First-principles data

With r2SCAN+rVV10, we obtain for Cu3Au-type HfIr3(100)/B1 HoN(100) (remark: this method failed a lab check: work of separation) a work of separation of 2.31 J m-2.

With r2SCAN+rVV10, we obtain for I4/mmm SrGa4(103) on Pm-3n Nb3Pt(110) a work of separation of 3.25 J m-2, a minimum interfacial distance of 2.55 Å and a contact potential Vc of -0.129 eV.

With r2SCAN+rVV10, we obtain for the interface between Sr(111) and Ta2C(01−11) a work of separation of 1.76 J m-2, a work of adhesion (limited to the metal's work of cohesion) of 0.859 J m-2, an angle of contact of 0 ° and an interfacial separation of 2.74 Å.

With r2SCAN+rVV10, we obtain for Pm-3m SrMnO3(100) on I-4 Cu2ZnSnS4(100) a work of separation of 0.955 J m-2, a minimum interfacial distance of 1.89 Å and an interface dipole potential step ΔV of 1.57 eV.

With r2SCAN+rVV10, we obtain for tetragonal Sn(100)/cubic MgPd(110), lattice match 2 a work of separation of 1.71 J m-2, a minimum interfacial distance of 2.76 Å and a contact potential Vc of -0.151 eV.

With r2SCAN+rVV10, we obtain for tetragonal Ba3In2O6(001)/cubic GaAs(100) a work of separation of 0.970 J m-2, a minimum interfacial distance of 1.94 Å and an interface dipole potential step ΔV of -2.35 eV.

Calculations on cubic LiCl(100)/orthorhombic Cs2Se3(010) with r2SCAN+rVV10 yield a work of separation of 0.277 J m-2, a minimum interfacial distance of 2.67 Å and an interface dipole potential step ΔV of 0.821 eV.

With r2SCAN+rVV10, we obtain for Fm-3m NaF(100) on P21/c TaON(100), fit 2 a work of separation of 0.562 J m-2, a minimum interfacial distance of 2.03 Å and an interface dipole potential step ΔV of -1.86 eV.